The (0001) facet of Ti2Mo5 in R-3m (19.1 Å film) was studied in PET-MAD-S 1.6 (machine-learned potential), where its specific surface energy equals 3.5 J m-2.
A sheet of HgTeCl in P-1 (2 layers) was studied in GW (G₀W₀@r²SCAN), where its theoretical direct band gap equals 2.316 eV.
Within DFT (PBEsol), a Pt_{Ta} center in beta-TaNO (1 in 8) is found to have a net spin magnetization integrated over the cell of 1 μ_B and a highest spin moment of any atom of 0.417 μ_B.
Within HSE06 hybrid DFT, BaLaNi2As2 in P-3m1 is found to have a theoretical bandgap energy of 0.0 eV.
RuNi2Ga3 in P4/mmm was studied in MACE-MPA-0 (machine-learned potential), where its volume per atom equals 13 Å^3/atom.
The (110) facet of CoNi3Al3 in Imm2 (10.5 Å film) was studied in r2SCAN meta-GGA, where its specific surface energy equals 1.5 J m-2.
Within HSE06 hybrid DFT, an Au_{Cu} center in copper monoxide in P4_2/mmc (1 in 16) is found to have a DOS within ~0.4 eV of E_F of 0.382 states/eV per atom.
Within r²SCAN+rVV10, a neutral I-on-Te antisite (site 3 of 7) in As5Te7I in P1 (26-atom cell) (remark: doubtful) is found to have a net spin magnetization integrated over the cell of 1 μ_B and a highest spin moment of any atom of 0.203 μ_B.
An In_{Cd} center (site 6 of 6) in cadmium monosulfide in Cm (1 in 18) was studied in DFT (PBEsol) (remark: doubtful), where its energy of substitution equals 0.8 eV.
The (100) facet of LaAg2Sn2 in I4/mmm (9.0 Å film) was studied in TM (remark: doubtful), where its DOS within ~0.2 eV of E_F equals 0.615 states/eV per atom.
Within MS-PBEl, HfScNi2Al10 in I4/mmm (remark: doubtful: it includes the strain energy of another functional's geometry) is found to have a formation energy from the elements of -0.4 eV atom⁻¹.
The (010) facet of Mg3Zn3S5Se in Cm (11.8 Å film) was studied in HSE06 hybrid DFT, where its mean nearest-neighbour (NN) spacing equals 2.346 angstrom, its extent of the slab's atomic coordinates along the surface normal equals 10.19 angstrom and its minimum nearest-neighbour distance equals 2.253 angstrom.
Within r2SCAN meta-GGA, the (010) facet of BaRh2Si2 in P2_1/c (10.0 Å film) is found to have a specific surface energy of 1.3 J m-2.
A Te_{i}^0 center in Sr3PbTe4 in Pmmm (32-atom cell, from the pure elements) was studied in MACE-MPA-0 (machine-learned potential), where its formation energy E_f equals 2.0 eV.
Ni3InBi in P-6m2 was studied in r2SCAN meta-GGA, where its lattice constant a equals 4.268 angstrom, its lattice parameter c equals 5.149 angstrom, its theoretical density equals 10.22 g/cm3, its mean nearest-neighbour (NN) spacing equals 2.522 angstrom and its minimum nearest-neighbour distance equals 2.464 angstrom.
The (001) facet of Zr2Pd2Au in Cmcm (9.7 Å film) was studied in r2SCAN meta-GGA, where its specific surface energy equals 1.5 J m-2.
A neutral Pd vacancy in Sc3PdAg2 in P4/mmm (24-atom cell, from the pure elements) was studied in revTPSS (remark: doubtful: it includes the strain energy of another functional's geometry), where its formation energy E_f equals 2.5 eV.
Within AM05, Ba3Y4O9 in R3 (remark: doubtful: it includes the strain energy of another functional's geometry) is found to have a formation energy from the elements of -3.3 eV atom⁻¹.
A Ca_{La} center in double perovskite NaLaFeWO6 (1 in 4) was studied in DFT (PBEsol), where its DOS within ~0.4 eV of E_F equals 0.249 states/eV per atom, its spin polarization near E_F equals -99.07 %, its net spin magnetization integrated over the cell equals 17 μ_B and its highest spin moment of any atom equals 3.586 μ_B.
Within DFT-LDA, the (101) facet of VNi in P4/nmm (10.3 Å film) is found to have a workfunction of 5.0 eV.
A Hg_{In} center (16-fold site) in In6Al7 in R-3m (1 in 24) was studied in DFT (PBEsol) (remark: doubtful), where its DOS within ~0.4 eV of E_F equals 0.417 states/eV per atom.
An In_{Ga} center in MgGa2SiN4 in I-42m (1 in 10) was studied in RS-DDH, where its theoretical maximum bandgap in the neighbourhood of the Fermi energy equals 4.365 eV and its theoretical occupied-unoccupied gap equals 4.365 eV.
Within DFT (PBEsol), a Zr_{Ru} center in tetragonal monostrontium ruthenate in I4/mcm (1 in 8) is found to have a DOS within ~0.4 eV of E_F of 0.472 states/eV per atom, a spin polarization near E_F of -17.74 %, a net spin magnetization integrated over the cell of 12.14 μ_B and a highest spin moment of any atom of 1.141 μ_B.
The (010) facet of silver indium ditelluride in Pna2_1 (4.5 Å film) was studied in HSE06 hybrid DFT, where its theoretical bandgap energy equals 2.5 eV. When bulk AgInTe2 (chalcopyrite, I-42d) is measured, the band gap is 0.96 eV.